Crystal  Case  Method  Remark  ML thickness (top atom of uncoated substrate to top atom of film, leaving out H) [angstrom]
dimerized Ge(100)-(2×1) with each dimer atom's dangling bond saturated by one H  ordered monolayer of the alkene C14H12 (Ge-H* + R-CH=CH2 → Ge-CH2CH2R*, R = biphenyl-4-yl), grafting density 3.13 molecules/nm², 2 per simulation cell  rev-vdW-DF2  this kind of calculation missed its lab check  8.8
clean Re(0001)  ordered monolayer of the carboxylic acid C7H6O2 (R-COOH → RCOO* + ½ H2, R = phenyl), grafting density 4.36 molecules/nm², 2 per simulation cell  rev-vdW-DF2  this kind of calculation missed its lab check; a ring has leant over, and binds through its carbons  5.4
bare (110) surface of NiAl  ordered monolayer of the carboxylic acid C12H25NO2 (R-COOH → RCOO* + ½ H2, R = 11-aminoundecyl), grafting density 4.33 molecules/nm², 1 per simulation cell  rev-vdW-DF2  this kind of calculation missed its lab check  14.0
bare CoSi2(111), ending in a Si-Co-Si trilayer  ordered monolayer of the thiol C18H38S (R-SH → RS* + ½ H2, R = octadecyl), 3.28 molecules per nm², 2 per cell  rev-vdW-DF2  this kind of calculation missed its lab check  15.0
bare Co(0001)  ordered monolayer of the thiol C11H22S (R-SH → RS* + ½ H2, R = undec-10-enyl), 3.81 molecules per nm², 1 per cell  rev-vdW-DF2  this kind of calculation missed its lab check  11.3
clean Pd(111)  ordered monolayer of the phosphonic acid C8H19O3P (R-PO(OH)2 → RPO3H* + ½ H2, R = octyl), grafting density 5.09 molecules/nm², 1 per simulation cell  rev-vdW-DF2  this kind of calculation missed its lab check; r2SCAN+rVV10's magnetism here may be an artefact  11.8
clean Pt(111)  ordered monolayer of the sulfonic acid C4H10O3S (R-SO3H → RSO3* + ½ H2, R = butyl), grafting density 4.28 molecules/nm², 2 per simulation cell  rev-vdW-DF2  this kind of calculation missed its lab check; includes a rearrangement of the surface  6.8
bare β-Mo$_{2}$N-type tetragonal W$_{2}$N(001)  ordered monolayer of the thiol C6H6S (R-SH → RS* + ½ H2, R = phenyl), grafting density 3.64 molecules/nm², 2 per simulation cell  rev-vdW-DF2  this kind of calculation missed its lab check; a ring has leant over, and binds through its carbons  4.3
bare (100) surface of ZrN  ordered monolayer of the carboxylic acid C7H6O2 (R-COOH → RCOO* + ½ H2, R = phenyl), grafting density 3.18 molecules/nm², 1 per simulation cell  rev-vdW-DF2  this kind of calculation missed its lab check  6.9
bare Ir(111)  ordered monolayer of the thiol C11H25NS (R-SH → RS* + ½ H2, R = 11-aminoundecyl), 4.49 molecules per nm², 2 per cell  rev-vdW-DF2  this kind of calculation missed its lab check  13.8
bare (110) surface of RuAl  ordered monolayer of the alcohol C8H18O (R-OH → RO* + ½ H2, R = octyl), grafting density 3.19 molecules/nm², 2 per simulation cell  rev-vdW-DF2  this kind of calculation missed its lab check; r2SCAN+rVV10's magnetism here may be an artefact  7.5
clean rutile TiO$_{2}$(110)  ordered monolayer of the sulfonic acid C12H26O3S (R-SO3H → RSO3* + H*, R = dodecyl, H* on a surface anion), grafting density 3.49 molecules/nm², 2 per simulation cell  rev-vdW-DF2  this kind of calculation missed its lab check; sensitive to the slab's thickness  11.4